Task: estimate the LAK on r2SCAN geometries result for a Ga atom (bonded to 4 O; 2.70 Å from the defect) at an O vacancy holding one H (charge +1; as H on metal; the missing O was bonded to 2 Ga and 1 Zn; nearest metals Ga at 1.8 Å, Zn at 2.0 Å, Ga at 2.7 Å, Zn at 3.1 Å and Zn at 3.6 Å) in low-density non-crystalline InGaZnO4 (mass density 5.24 g/cm³) (remark: such values missed their lab check; a learned potential made the glass).
Answer: ⁷¹Ga quadrupolar coupling constant C_Q 31.3 MHz